Simulation summary

LAK on r²SCAN geometries predicts that Tl-doped 3C-SiC (F-43m) with 3.12% of the C sites substituted (1.5×10²¹ cm⁻³) (periodic array of neutral dopants, at the undoped r2SCAN lattice, no spin-orbit coupling) (remark: not checked against measurements) has a normalized valence-band group velocity (to the undoped band), corrected for dopant-superlattice folding, at the one-hole-per-dopant level of 0.93, a Bloch spectral weight retained by the unfolded valence band at the level corresponding to one hole per dopant of 69 %, a Tl-projected weight of the valence band at the energy reached by one hole per dopant of 0.8 % and a valence-band projection onto the replaced host atom prior to doping, at the Fermi level of one hole per dopant of 2.3 %.
TASK on r²SCAN geometries predicts that GaP (F-43m) with Te replacing 1.56% of the P atoms (3.9×10²⁰ cm⁻³) (periodic array of neutral dopants, at the undoped r2SCAN lattice, no spin-orbit coupling) (remark: not checked against measurements) has a Fermi-surface band velocity as a fraction of the undoped band's, corrected for folding by the dopant superlattice of 0.99, a spectral weight of the unfolded band at the Fermi surface of 95 %, a Te character of the band at the Fermi surface of 1.6 % and a projected weight of the undoped band on the atom to be replaced, at the Fermi surface of 0.6 %.
TASK on r²SCAN geometries predicts that α-Ga2O3 (R-3c) doped with Zr on 3.12% of the Ga sites (1.3×10²¹ cm⁻³) (periodic array of neutral dopants, at the undoped r2SCAN lattice, no spin-orbit coupling) (remark: not checked against measurements) has a Fermi-surface band velocity as a fraction of the undoped band's, corrected for folding by the dopant superlattice of 0.89, a spectral weight of the unfolded band at the Fermi surface of 86 %, a Zr character of the band at the Fermi surface of 6.7 % and a projected weight of the undoped band on the atom to be replaced, at the Fermi surface of 1.7 %.
r2SCAN gives Se-substituted BP (F-43m, P-site dopant fraction 3.12%, dopant concentration 1.3×10²¹ cm⁻³) (periodic array of neutral dopants, at the undoped r2SCAN lattice, no spin-orbit coupling) (remark: not checked against measurements) a Fermi-surface band velocity as a fraction of the undoped band's, corrected for folding by the dopant superlattice of 0.96, a spectral weight of the unfolded band at the Fermi surface of 88 %, a Se character of the band at the Fermi surface of 4.7 % and a projected weight of the undoped band on the atom to be replaced, at the Fermi surface of 1.9 %.